Calculated properties

At the LDA level, Ba3SrZn2As2Sb2 (Pm, #6) shows a ΔE_mix vs. P21/m Ba2ZnAsSb and P21/m Sr2ZnAsSb of 3.575 meV per atom.

According to rev-vdW-DF2, BaSrZnAsSb (Pm, #6) has a ΔE_mix vs. P21/m Ba2ZnAsSb and P21/m Sr2ZnAsSb of 3.775 meV per atom.